## W2Mo4C5Si (P3m1, #156), neutral tungsten-on-molybdenum antisite defect (WMo) (site 4 of 4), relative to the pure elements, supercell of 48 atoms
MACE-MPA-0 (machine-learned potential) results
energy of formation: 0.0 eV

## SrHf15C16 (Im-3m)
PBEsol results
density of states within about 0.4 eV of the Fermi energy: 0.219 states/eV per atom

## InNbO4 (indium orthoniobate) (P2/c, #13), gadolinium-for-niobium substitution (GdNb), 1 of 4 replaced
SevenNet-0 (machine-learned potential) results
substitution energy E_sub: 2.7 eV

## Y3PdCu2 (P4/mmm, #123), (110) facet, slab thickness = 9.7 Å
PBEsol results
E_vac − E_F: 3.3 eV

## InGaAl4P6 (P3m1), neutral P vacancy (site 4 of 6), 48-atom cell
RS-DDH results
remark: doubtful
total magnetic moment per cell: 0.500 μ_B
maximum local spin moment: 0.040 μ_B

## MgAl11N8As4 (P3m1), far pair
PBEsol+D3(BJ) results
remark: doubtful: it includes the strain energy of another functional's geometry
energy of the pair relative to the two isolated defects: -0.211 eV

## Ta2MoS5Se, neutral vacant tantalum site (VTa) in a sheet, 36-atom supercell
PBEsol results
remark: doubtful
E_vac − E_F: 5.8 eV

## KTlO2 (R-3m), (11-20) surface, 5.2 Å film
LDA results
remark: doubtful: it includes the strain energy of another functional's geometry
surface energy γ: 0.8 J/m2

## Hf2TiInN (P4/mmm, #123), neutral hafnium-on-titanium antisite defect (HfTi), relative to the pure elements, supercell of 30 atoms
PET-MAD-S 1.6 (machine-learned potential) results
energy of formation: 0.4 eV

## MgRu2Ge2 (I4/mmm)
PBEsol results
formation energy: -0.2 eV atom⁻¹

## ZrRh8Sb2 (Immm, #71)
HSE06 results
calculated band-gap energy: 0.0 eV

## WTi2SiC4 (Pm, #6)
optB88-vdW results
remark: doubtful: it includes the strain energy of another functional's geometry
formation energy: -0.1 eV atom⁻¹

## Ta3Nb2TiC6 (P1), neutral C vacancy (site 3 of 6), 24-atom cell
HSE06 results
remark: doubtful: the average over energy may be far from the value at the Fermi level itself, and can even change the other way
density of states within about 0.4 eV of the Fermi energy: 0.258 states/eV per atom

## La2Y3LuO9 (P3m1, #156), neutral vacant yttrium site (VY) (site 3 of 3), 45-atom supercell
r2SCAN results
total magnetic moment per cell: 3 μ_B
maximum local spin moment: 0.259 μ_B

## AgAuTa2S6 (C2/m, #12)
OFR2 results
remark: doubtful: it includes the strain energy of another functional's geometry
enthalpy of mixing ΔH_mix from the Cmcm end members AgTaS3 and AuTaS3: -3.815 meV atom⁻¹

## Hg3ZnSe2Te2 (R3m, #160), neutral vacant mercury site (VHg) (site 3 of 3), 32-atom supercell
PBEsol results
calculated highest occupied to lowest unoccupied eigenvalue gap: 0.000 eV

## ZrTaW4 (P63mc)
rMS-RPBEl results
remark: doubtful: it includes the strain energy of another functional's geometry
formation energy: 0.0 eV atom⁻¹

## Sc3Pd2Ni (P-3m1), (10-10) surface, 7.9 Å film
r2SCAN results
E_vac − E_F: 3.3 eV

## SrAl12 (I4/mmm, #139), neutral vacant aluminum site (VAl) (site 3 of 3), 52-atom supercell
HISS results
density of states within about 0.4 eV of the Fermi energy: 0.346 states/eV per atom

## CoAs2O6 (P-31m, #162), (10-11) facet, slab thickness = 6.1 Å
HSE06 results
remark: not the ground state
E_vac − E_VBM: 8.4 eV

## Sr2RuH6 (Fm-3m, #225), (110) facet, slab thickness = 10.6 Å
HISS+SOC results
calculated band-gap energy: 3.4 eV

## EuTiO3Cl, (100)-cut slab, thickness ~9 Å, S replacing the outermost O atoms
HSE06 results
maximum local spin moment: 6.018 μ_B

## TaWC2 (P-6m2, #187), (11-20) facet, slab thickness = 5.9 Å
PET-MAD-S 1.6 (machine-learned potential) results
surface energy γ: 3.4 J/m2

## Te2As2S (P-1, #2), freestanding sheet, number of layers: 1
PET-OMat-S (machine-learned potential) results
remark: doubtful: it includes the strain energy of another functional's geometry
formation energy: 0.0 eV atom⁻¹